Within r²SCAN+rVV10, NiCoSnS4 in P4/nmm, tetragonal is found to have a cell volume per atom of 19 Å3/atom.
RhVS3 in P3, trigonal was studied in r²SCAN+rVV10 (remark: the magnetic order is undecided), where its largest atom-resolved magnetic moment equals 1.86 μB, its magnetic polarization J equals 0.11 T, its magnitude of the spin polarisation of the Fermi-level density of states equals 35 % and its energy gain of the FM state over the most stable alternative spin configuration equals -23 meV per magnetic atom.